First-principles data

| compound | symmetry | case | theory | remark | substitution energy E_sub [eV] |
|---|---|---|---|---|---|
| Cu3AsTe4 | Pmn21 | Al substituting for As, 1 in 4 | hybrid DFT (HSE06) | - | -1.27 |
| Hg4SiSe6 | Cc | Bi substituting for Si, 1 in 4 | DFT-LDA | doubtful: it includes the strain energy of another functional's geometry | 2.31 |
| orthorhombic TiCoNiCu | Pmmm | gold at the nickel position (AuNi), 1 in 8 | BEEF-vdW | doubtful: it includes the strain energy of another functional's geometry | 1.02 |
| hexagonal Ti6Ga2C | P-62m | zirconium at the titanium position (ZrTi) (14-fold site), 1 in 18 | DFT-LDA | doubtful: it includes the strain energy of another functional's geometry | 0.59 |
| keatite (SiO2) | P43212 | boron at the silicon position (BSi) (site 1 of 2), 1 in 12 | DFT (r2SCAN) | - | 4.49 |
| tetragonal ScGe2TaO8 | I-4 | niobium at the tantalum position (NbTa), 1 in 4 | SOGGA | doubtful: it includes the strain energy of another functional's geometry | 0.62 |
| rhombohedral ordered In3Se1.5S2.5 | R3m | phosphorus at the sulfur position (PS) (site 1 of 3), 1 in 10 | DFT (r2SCAN) | - | 0.09 |
| orthorhombic Sr2CuO3 | Immm | rhenium at the strontium position (ReSr), 1 in 10 | hybrid DFT (HSE06) | doubtful: the reference from which the result counts may be unsound | 2.29 |
| trigonal Zr3SSe4Te | P3m1 | iodine at the sulfur position (IS), 1 in 4 | DFT-LDA | doubtful: it includes the strain energy of another functional's geometry | 0.62 |
| Co3PtAl4 | P4/mmm | Ge substituting for Al, 1 in 16 | r²SCAN+SOC | doubtful: it includes the strain energy of another functional's geometry | 1.52 |
| tetragonal Pd4NiAlP | P4/mmm | zinc at the palladium position (ZnPd), 1 in 16 | hybrid DFT (HSE06) | - | 1.15 |
| orthorhombic ordered In0.5Al0.5S | Ima2 | zinc at the aluminum position (ZnAl), 1 in 8 | DFT (r2SCAN) | - | 1.58 |